Computed values

r²SCAN predicts that tetragonal Ca2MgSn9 (P4/mmm, No. 123) has an abs. cross section per particle volume (small sphere in water, 400–700 nm) of 8.4 μm²/μm³ and an abs. cross section per particle volume (small sphere in water, 700–1350 nm) of 1.4 μm²/μm³.

HSE06 predicts that monoclinic Ba2PuO2(AsO4)2 (C2/m, No. 12) has a calculated Eg^dir of 3.48 eV.

r²SCAN+rVV10 gives monoclinic Tl2EuCl8 (P2/c, No. 13) an average QTAIM atomic volume of Tl of 18.9 Å³, an average QTAIM atomic volume of Eu of 18.8 Å³ and an average QTAIM atomic volume of Cl of 29.7 Å³.

r²SCAN gives YPd2Ga4 (Pnma) a formation energy per atom of -0.71 eV per atom.

r²SCAN gives marcasite-type NiSe2 a separation of the two highest valence bands in the VBM spin channel of 0.00 eV.

r²SCAN gives tetragonal Y3Mg (P4/mmm, No. 123) a spectral width of the indefinite-permittivity range of 0.00 eV and a mean ε2 over 800–2500 nm (interband only, no Drude term) of 31.

r²SCAN predicts that tetragonal ScTiIr2 (P4/mmm, No. 123) has a mean atomic volume of 15.8 A^3/atom.

r²SCAN gives Sc3NiPt2 (P-3m1) an unscreened intraband plasma energy of 5.52 eV, a minimum unscreened ħω_p over polarizations of 5.46 eV, a position of the lowest plasmon resonance of 12.52 eV, a localised surface plasmon Q factor (−ε1/ε2) for 633 nm light of 0.63, a total solar absorptance of an opaque surface of 37 % and a fraction of daylight transmitted by a 10-nm-thick film of 53 %.

r²SCAN+rVV10 gives rhombohedral NbMo2Se2S4 (R3m, No. 160) a bulk elastic modulus of 54 GPa.

r²SCAN gives LaMg2Au2Ge2 (R-3m) a stiffness matrix element C11 of 183 GPa, a stiffness matrix element C12 of 67.8 GPa, a stiffness matrix element C13 of 38.4 GPa, a stiffness matrix element C33 of 124 GPa, a stiffness matrix element C44 of 37.9 GPa and a stiffness matrix element C14 of 30.5 GPa.

r²SCAN+rVV10 predicts that monoclinic Cs2LaPaS4 (P2/m, No. 10) has a mean atomic volume of 30.8 A^3/atom.

r²SCAN gives Ba2Sr3InGa5 (P-6m2) a formation energy per atom of -0.50 eV per atom.